α-cristobalite SiO2(101) surface with 4.9 single silanol groups per nm², band of the symmetric Al-C stretch of CH3 bonded to Al (one mode per cell) at the reacting site after the step Hf-O-H* + AlMe3 → Hf-O-AlMe2* + CH4 (earlier: HfCl4 binds at O-H and loses Cl as HCl, then H2O replaces the grafted group's Cl with OH, releasing HCl (three times)), cell area 1.6 nm² by rev-vdW-DF2 (remark: the product may have lower forms) → mean length of the bonds involved in the stretch 1.974 Å
hydroxylated m-HfO2(-111) with 2.3 terminal and 2.3 bridging OH groups per nm², band of the O-H stretch of OH bonded to two Hf (one mode per cell) at the reacting site after the step O-H* + RuCp2 → O-Ru(C5H5)* + CpH, cell area 1.3 nm² by PBEsol (remark: the product may have lower forms) → mean length of the bonds involved in the stretch 0.975 Å